Simulation summary

hexagonal FeZr$_6$Sb$_2$ (P$\bar{6}$2m), neutral zirconium vacancy, site 3g at 0.76 0 0.5, Zr-rich / DFT-r2SCAN / formation enthalpy 2.71 eV
tetragonal ScGeTaO$_6$ (P4$_2$nm), neutral oxygen vacancy, site 4c at 0.2 0.2 0.18, O-rich / DFT-r2SCAN / formation enthalpy 5.28 eV